At the DFT-r2SCAN level, the orthorhombic ScFe4Si2 (010) surface (space group No. 58) (terminated by half a layer of Sc, with Fe beneath) shows a surface energy of 2.18 J/m^2. At the DFT-r2SCAN level, the tetragonal Zr2PdSb3 (001) surface (space group No. 115) (Sb-terminated, with Zr beneath) shows a surface energy of 0.77 J/m^2. At the DFT-r2SCAN level, the hexagonal strontium digallide (0001) surface (space group No. 191) (terminated by half a layer of Sr, with 2 Ga beneath) shows a shift of the outer Sr atoms toward the vacuum, relative to the slab midplane of -0.45 Å. At the DFT-r2SCAN level, a neutral Ni vacancy in rhombohedral Ni3Se2 (space group R32) (Ni-rich) shows a defect formation energy without geometry optimisation of 0.36 eV and a change in net magnetisation of 0.0 Bohr magnetons. According to DFT-r2SCAN, the S_O-N_O complex in B4 zinc oxide (remark: N_O–S_O(+4) may not be converged; N_O–S_O can rearrange into a lower defect) has an E(3+/4+) - E_VBM of -0.61 eV. According to r²SCAN+rVV10, the tetragonal AgIn2AsS2 (116) surface (space group No. 119) (AgIn2AsS2-terminated, with AgIn2AsS2 beneath) has a shift of the outer In atoms toward the vacuum, relative to the slab midplane of -0.50 Å, a shift of the outer Ag atoms toward the vacuum, relative to the slab midplane of -0.58 Å and a shift of the outer As atoms toward the vacuum, relative to the slab midplane of 0.34 Å. At the r²SCAN+rVV10 level, the monoclinic C2H3KS3 (001) surface (space group No. 14) (H-terminated, with S beneath) shows a shift of the outer H atoms toward the vacuum, relative to the slab midplane of -0.11 Å. According to DFT-r2SCAN, the tetragonal Cs2CuF6 (101) surface (space group No. 139) (Cs-terminated, with 3 F beneath) has a Cu magnetic moment (topmost sites, within atomic spheres) of 0.52 Bohr magnetons.